Computed values

r2SCAN gives the Os vacancy at the I2 stacking fault on (0001) in Os (P63/mmc) (remark: not checked against measurements; the reference site may not be converged) a segregation energy at the site closest to the fault plane (negative = bound) of -0.325 eV.

rev-vdW-DF2 on r²SCAN+rVV10 geometries gives the reaction W-O + HCl → W-Cl + H-O of one molecule with one W-O bond in glassy WO3 (at one typical W–O bond of length 1.69 Å, with 5 O on the attacked W and 1 W on the leaving O) (remark: barely checked against measurements; a learned potential made the glass; its cells are open ones, with large voids; probably about 0.2 eV too low, to judge by coupled cluster on molecules; the search is unsure in glasses with a metal; the attacked bond doesn't fully break) a relative TS energy ΔETS (w.r.t. the gas-phase reactant and guest-free glass) of 0.64 eV and a transition-state energy above the molecule's lowest state beside the bond of 0.46 eV.

r2SCAN gives an In atom (bonded to 5 O; 3.89 Å from the defect) at an O vacancy holding two H (charge 0; as two H on metals; the missing O was bonded to 2 In, 1 Ga and 1 Zn; nearest metals Zn at 1.7 Å, Ga at 2.0 Å, In at 2.8 Å, In at 2.8 Å and In at 3.2 Å) in non-crystalline In–Ga–Zn oxide with [In]:[Ga]:[Zn] = 3:2:1 (remark: not checked against measurements; a learned potential made the glass; includes a lasting rearrangement of the glass; with the core hole its sign may differ) an initial-state In 1s core-level binding energy shift relative to the In average in the defect-free film of -0.08 eV and an In 1s binding energy shift without final-state effects, relative to the same atom in the absence of the defect of -0.09 eV.

r²SCAN+rVV10 gives an m-Hf0.5Zr0.5O2 (011) slab in vacuum (P21/c, 8 cation layers) (Hf and Zr ordered in alternating planes, 3 × (O → 2 F) per face per 38 Å² surface cell) (remark: not checked against measurements) an average cation–F bond length for surface F coordinated to 1 cation of 1.88 angstrom, an average Bader charge q(F) at surface sites with 1 nearest-neighbour cation of -0.65 e, an average bond length of 2-fold coordinated surface F of 2.16 angstrom, a mean Bader charge qB of μ_2-F at the surface of -0.74 e, an average bond length of 3-fold coordinated surface F of 2.25 angstrom and a mean Bader charge qB of μ_3-F at the surface of -0.78 e.

r2SCAN gives La-doped polar orthorhombic ZrO2 (Pca2₁) with La on 6.25% of cation sites and charge-compensating vacancies on 1.56% of O sites (-1% biaxially strained (111) film, disorder represented by a single Zr30La2O63 SQS, concerted polarization flip, polar and spacer layers exchanging roles) (remark: not checked against measurements) a ferroelectric switching barrier of 37.7 meV per formula unit, an energy of the switched state referenced to the as-built state, dopants staying on the same sites of 28.1 meV per formula unit and a Psp (half the switching charge along c) of 45.1 μC cm⁻².

ωB97M-V with measured sublimation enthalpies predicts that the reaction Ti(N(CH3)2)3Cp(g) + 6 H2(g) → Ti(s) + 3 HCN(g) + 8 CH4(g) (remark: this method missed its lab check) has a reaction enthalpy ΔH at T = 298 K of -1.16 eV.

binary-encounter-Bethe (BEB) theory on G0W0 levels//ωB97X-D3(BJ) predicts that gaseous Sb(SiMe3)3 (name: tris(trimethylsilyl)antimony) (remark: this method missed its lab check) has a maximum total electron ionization cross section σ_max of 46.5 Å².

DD-PBE0 + transition-state theory with r²SCAN prefactors predicts that interstitial H in amorphous In2O3 (in cells of 150 atoms) (averaged across samples) (remark: a learned potential made the glass; the activation energy is too high, to judge by measurements on In-Ga-Zn oxides) has an activation energy of the defect's diffusivity at charge +1, 100 to 400 °C of 1.27 eV.